Calculated properties

Rb5AuI4 [I4/mmm] | PET-MAD-S 1.6+D3(BJ) (machine-learned potential) | bulk elastic modulus 11 GPa
Co2Sn3 [P-3m1] | LDA | bulk elastic modulus 124 GPa
K2TeI4 [I4/mmm] | LDA | bulk elastic modulus 14 GPa
In3Al2As3P2 [R3m] | PET-OMat-S+D3(BJ) (machine-learned potential) | bulk elastic modulus 64 GPa
MgTaPt2 [P4/mmm] | GGA-PBEsol | bulk elastic modulus 181 GPa
SnSi6C [Pm] | PET-OMat-S (machine-learned potential) | bulk elastic modulus 88 GPa
ScAuO2 [R-3m] | BEEF-vdW | bulk elastic modulus 129 GPa
FeGa [P6/mmm] | HISS (remark: doubtful) | bulk elastic modulus 93 GPa
Mg6HfZr2In3 [C2/m] | SevenNet-0 (machine-learned potential) | bulk elastic modulus 67 GPa
YRhAl5 [P4/mmm] | MACE-MPA-0 (machine-learned potential) | bulk elastic modulus 103 GPa
TaPt2Al [P4/mmm] | vdW-DF3-opt1 | bulk elastic modulus 229 GPa
In7PAs6 [R3m] | PET-OMat-S (machine-learned potential) | bulk elastic modulus 49 GPa